| compound | case | theory | remark | result |
|---|---|---|---|---|
| H-saturated Si(100)-2×1 (two H per dimer, one on each Si) | reaction Si-H* + TaCl5 → Si-TaCl4* + HCl (ligand exchange on a hydrogen-ended surface), 1.18 nm² supercell | transition-state theory on RPBE//r²SCAN+rVV10 | not checked against measurements | log10(r/s⁻¹) per free site from the gas at 1 Torr and 100 °C -26.1; log10(r/s⁻¹) per free site from the gas at 1 Torr and 200 °C -20.3; log10(r/s⁻¹) per free site from the gas at 1 Torr and 300 °C -16.6; log10(r/s⁻¹) per free site from the gas at 1 Torr and 400 °C -13.9 |
| α-cristobalite SiO2(101) with 4.9 single silanols per nm² | reaction O-GaMe2* + H2O → O-GaMe(OH)* + CH4 (co-reactant's ligand exchange; following O-H* + GaMe3 → O-GaMe2* + CH4; the grafted Ga is bonded to one O and one OH of the surface), 1.63 nm² cell | transition-state theory on rev-vdW-DF2//r²SCAN+rVV10 | r2SCAN+rVV10 missed its lab check on barriers | log10(rate/s⁻¹) per free site from the gas at 1 Torr, 100 °C -2.2; log10(rate/s⁻¹) per free site from the gas at 1 Torr, 200 °C -1.5; log10(rate/s⁻¹) per free site from the gas at 1 Torr, 300 °C -1.0; log10(rate/s⁻¹) per free site from the gas at 1 Torr, 400 °C -0.7; log k (base 10, s⁻¹) referenced to the adsorbed state, T = 100 °C -1.9; log k (base 10, s⁻¹) referenced to the adsorbed state, T = 200 °C 0.9 |